Calculated properties

Task: estimate the GGA-PBEsol result for randomly placed Ta atoms on Mo sites in molybdenum (space group Im-3m, no. 229) (c = 25.0/100 per lattice site).
Answer: density 12.4 g cm⁻³ and volume dilatation referred to a perfect lattice of as many sites (uncertain by no less than 0.5 percentage points) 3.2 %

Task: estimate the r2SCAN+rVV10 result for P21/c HfO2 with 6.25% of the cations replaced by Sr and 6.25% by Mo (stress-free, Hf28Sr2Mo2O64 SQS supercell, one configuration).
Answer: density 9.559 g cm⁻³ and effective infrared-active mode frequency 323 cm^-1

Task: estimate the GGA-PBEsol result for randomly placed Sn atoms on Ru sites in ruthenium (space group P63/mmc, no. 194) (c = 6.2/100 per lattice site).
Answer: density 12.5 g cm⁻³ and volume dilatation referred to a perfect lattice of as many sites (uncertain by no less than 0.5 percentage points) 2.9 %

Task: estimate the GGA-PBEsol result for randomly placed Cl atoms on Zr sites in zirconium trialuminide (space group I4/mmm, no. 139) (tetragonal D0_23, overall defect site fraction 5.8/100, or 23% on the zirconium sublattice) (remark: many defects may have changed form on relaxing).
Answer: density 3.79 g cm⁻³ and volume dilatation referred to a perfect lattice of as many sites (uncertain by no less than 0.5 percentage points) 2.2 %